Calculated properties

| Formula | Space group | System | Theory | Result |
|---|---|---|---|---|
| ordered Ga0.5Al0.5Sb | P-4m2 | - | PET-OMAD-S (machine-learned potential) | incompressibility 48 GPa |
| ordered BaZr0.5Ti0.5O3 | P4/mmm | ε_[110] = +3%, uniaxial | revTPSS | volume per atom 14 Å³/atom |